First-principles data

[transition-state theory on optB88-vdW//r2SCAN+rVV10 (no better than guessing on published processes)] bare TiN(100) versus amorphous SiO2 with 4.1 OH per nm², initial uptake of tricarbonyl(trimethylenemethane)ruthenium after the inhibitor butanethiol (100 Pa; a full layer wherever it stays), precursor at 10 Pa (remark: r2SCAN+rVV10 missed its lab check on sticking probabilities; first steps on ideal surfaces, not a film's selectivity; one patch of a glass that a learned potential made; the limits are for a further step that takes 1 s or no time; the reference surface relaxed to a lower form; the slab has a lower form; this approach missed its lab check on selectivity; uptake on TiN(100) may be too low): lower limit of log10 of the uptake rate on TiN(100) over that on SiO2 at 250 °C = -47.2, lower limit of log10 of the uptake rate on TiN(100) over that on SiO2 at 350 °C = -39.7, log10 of the TiN(100)/SiO2 uptake rate ratio, upper limit, at 250 °C = -45.0, log10 of the TiN(100)/SiO2 uptake rate ratio, upper limit, at 350 °C = -35.8